Simulation summary

MS-B86bl run on Ta5Ru, (010) thin film, approximately 14 Å thick, {110} in cubic notation, with niobium replacing the outermost tantalum finished: E_vac − EF = 4.41 eV
BLYP run on Y5AgIn4 (P4/mmm, no. 123) (remark: doubtful: it includes the strain energy of another functional's geometry) finished: ΔEf = -0.42 eV atom⁻¹
r2SCAN+SOC run on Ti4PdS8 (C2/m, no. 12) finished: D(E) averaged from about 0.4 eV below to about 0.4 eV above EF = 0.337 states/eV per atom
DFT-PBEsol run on Sr4Zn3Si (Pmm2, no. 25), Al substitutional on Zn (Al_Zn) (site 1 of 3), 1 in every 12 substituted finished: energy of substitution = 0.09 eV